Computed values

According to one-shot HSE06 on r²SCAN+rVV10 orbitals and geometries, a freestanding ZrO₂ membrane with (110) faces and 8 cation layers, derived from the monoclinic P21/c polymorph (3 HF adsorbed on each surface per 39 Å² cell) (remark: not checked against measurements; sensitive to the arrangement of H) has a change in ionisation energy from the bare film (from the bulk band edge, mean of both faces) of 1.93 eV.

At the one-shot HSE06 on r²SCAN+rVV10 orbitals and geometries level, an unsupported 8-cation-layer HfO₂ (001) slab cleaved from the tetragonal P42/nmc phase (indexed with a = 3.6 Å, b = 3.6 Å, c = 5.2 Å, coverage of 2 H₂O per 25 Å² on each surface) (remark: not checked against measurements; it may have no barrier to the lower form; sensitive to the arrangement of H; only metastable) shows a change in ionisation energy from the bare film (from the bulk band edge, mean of both faces) of -1.59 eV.

According to one-shot HSE06 on r²SCAN+rVV10 orbitals and geometries, a freestanding Hf₀.₅Zr₀.₅O₂ membrane with (100) faces and 6 cation layers, derived from the monoclinic P21/c polymorph (alternating Hf and Zr planes, 2 NH₃ adsorbed per 27 Å² cell on each surface) (remark: not checked against measurements; sensitive to the arrangement of H) has a change in ionisation energy from the bare film (from the bulk band edge, mean of both faces) of -3.37 eV.

According to one-shot HSE06 on r²SCAN+rVV10 orbitals and geometries, an unsupported ultrathin film of rutile-phase TiO₂ (P42/mnm) consisting of 6 cation planes parallel to (101) (2×1 supercell, 7 H₂O adsorbed on each surface per 50 Å² cell) (remark: not checked against measurements; some molecules are loosely bound and turn easily; sensitive to the arrangement of H) has a change in ionisation energy from the bare film (from the bulk band edge, mean of both faces) of -0.09 eV.